{"formula": "the gas-phase ligand exchange TiBr4 + AlCl3 → TiBr3Cl + AlBrCl2", "xc": "collision-limit rate theory on r2SCAN-D4//ωB97X-D3(BJ)", "remark": "not checked against measurements; no saddle was found, and the real rate may be far lower", "log10 of an upper bound on the rate constant in cm³ molecule⁻¹ s⁻¹ (100 °C, high-pressure limit)": -9.7, "log10 of an upper bound on the rate constant in cm³ molecule⁻¹ s⁻¹ (200 °C, high-pressure limit)": -9.6, "log10 of an upper bound on the rate constant in cm³ molecule⁻¹ s⁻¹ (300 °C, high-pressure limit)": -9.6, "log10 of an upper bound on the rate constant in cm³ molecule⁻¹ s⁻¹ (400 °C, high-pressure limit)": -9.6}
{"formula": "gas-phase insertion reaction of SiCl2 with HfI4 giving Hf(SiCl2I)I3", "xc": "collision-limit rate theory on PBE0-D3(BJ)//ωB97X-D3(BJ)", "remark": "the same calculation in ωB97M-V missed its lab check on rates; no saddle was found, and the real rate may be far lower; may be far slower at low pressure; the bond is only partly broken in the product", "log10 of an upper bound on the rate constant in cm³ molecule⁻¹ s⁻¹ (100 °C, high-pressure limit)": -9.6, "log10 of an upper bound on the rate constant in cm³ molecule⁻¹ s⁻¹ (200 °C, high-pressure limit)": -9.6, "log10 of an upper bound on the rate constant in cm³ molecule⁻¹ s⁻¹ (300 °C, high-pressure limit)": -9.5, "log10 of an upper bound on the rate constant in cm³ molecule⁻¹ s⁻¹ (400 °C, high-pressure limit)": -9.5}
{"formula": "gas-phase protolysis Ni(tmeda)Cl2 + N2H4 → Ni(NH2NH)(tmeda)Cl + HCl", "case": "tmeda: tetramethylethylenediamine", "xc": "collision-limit rate theory on r2SCAN-D4//ωB97X-D3(BJ)", "remark": "the same calculation in ωB97M-V missed its lab check on rates; no saddle was found, and the real rate may be far lower; a ground state's spin is unsure", "log10 of an upper bound on the rate constant in cm³ molecule⁻¹ s⁻¹ (100 °C, high-pressure limit)": -28.3, "log10 of an upper bound on the rate constant in cm³ molecule⁻¹ s⁻¹ (200 °C, high-pressure limit)": -24.4, "log10 of an upper bound on the rate constant in cm³ molecule⁻¹ s⁻¹ (300 °C, high-pressure limit)": -21.9, "log10 of an upper bound on the rate constant in cm³ molecule⁻¹ s⁻¹ (400 °C, high-pressure limit)": -20.1}
{"formula": "gas-phase ligand exchange between MoOF4 and AlI3 to form MoOF3I and AlFI2", "xc": "collision theory for hard spheres 5 Å across", "remark": "not checked against measurements; no saddle was found, and the real rate may be far lower", "log10 of an upper bound on the rate constant in cm³ molecule⁻¹ s⁻¹ (100 °C, high-pressure limit)": -9.7, "log10 of an upper bound on the rate constant in cm³ molecule⁻¹ s⁻¹ (200 °C, high-pressure limit)": -9.7, "log10 of an upper bound on the rate constant in cm³ molecule⁻¹ s⁻¹ (300 °C, high-pressure limit)": -9.6, "log10 of an upper bound on the rate constant in cm³ molecule⁻¹ s⁻¹ (400 °C, high-pressure limit)": -9.6}
{"formula": "gas-phase ligand exchange between WCl5 and AlI3 to form WCl4I and AlClI2", "xc": "collision theory for hard spheres 5 Å across", "remark": "not checked against measurements; no saddle was found, and the real rate may be far lower", "log10 of an upper bound on the rate constant in cm³ molecule⁻¹ s⁻¹ (100 °C, high-pressure limit)": -9.8, "log10 of an upper bound on the rate constant in cm³ molecule⁻¹ s⁻¹ (200 °C, high-pressure limit)": -9.7, "log10 of an upper bound on the rate constant in cm³ molecule⁻¹ s⁻¹ (300 °C, high-pressure limit)": -9.7, "log10 of an upper bound on the rate constant in cm³ molecule⁻¹ s⁻¹ (400 °C, high-pressure limit)": -9.7}
{"formula": "formation of Ga(CH3CH)(C2H5)2 and H2O from Ga(C2H5)3 and OH via gas-phase abstraction", "xc": "collision theory for hard spheres 5 Å across", "remark": "not checked against measurements; no saddle was found, and the real rate may be far lower", "log10 of an upper bound on the rate constant in cm³ molecule⁻¹ s⁻¹ (100 °C, high-pressure limit)": -9.2, "log10 of an upper bound on the rate constant in cm³ molecule⁻¹ s⁻¹ (200 °C, high-pressure limit)": -9.2, "log10 of an upper bound on the rate constant in cm³ molecule⁻¹ s⁻¹ (300 °C, high-pressure limit)": -9.2, "log10 of an upper bound on the rate constant in cm³ molecule⁻¹ s⁻¹ (400 °C, high-pressure limit)": -9.1}
{"formula": "gas-phase reaction RuO4 + Si(NH2)3 → RuO3 + Si(O)(NH2)3", "case": "second reactant: a molecular model of a K centre, which is a threefold Si with an unpaired electron; surface modeled: silicon nitride", "xc": "collision theory for hard spheres 5 Å across", "remark": "not checked against measurements; no saddle was found, and the real rate may be far lower; the pair has a much lower bound form, so the molecule may stay on the site instead; one step's saddle wasn't found in DFT; the pair may be trapped as a complex", "log10 of an upper bound on the rate constant in cm³ molecule⁻¹ s⁻¹ (100 °C, high-pressure limit)": -9.5, "log10 of an upper bound on the rate constant in cm³ molecule⁻¹ s⁻¹ (200 °C, high-pressure limit)": -9.5, "log10 of an upper bound on the rate constant in cm³ molecule⁻¹ s⁻¹ (300 °C, high-pressure limit)": -9.4, "log10 of an upper bound on the rate constant in cm³ molecule⁻¹ s⁻¹ (400 °C, high-pressure limit)": -9.4}
{"formula": "the gas-phase abstraction SiH2I2 + CH3 → SiH2I + CH3I", "xc": "collision-limit rate theory on PW6B95-D3(BJ)//ωB97X-D3(BJ)", "remark": "no saddle was found, and the real rate may be far lower; a second search found a slower path, over a saddle", "log10 of an upper bound on the rate constant in cm³ molecule⁻¹ s⁻¹ (100 °C, high-pressure limit)": -17.4, "log10 of an upper bound on the rate constant in cm³ molecule⁻¹ s⁻¹ (200 °C, high-pressure limit)": -15.6, "log10 of an upper bound on the rate constant in cm³ molecule⁻¹ s⁻¹ (300 °C, high-pressure limit)": -14.4, "log10 of an upper bound on the rate constant in cm³ molecule⁻¹ s⁻¹ (400 °C, high-pressure limit)": -13.5}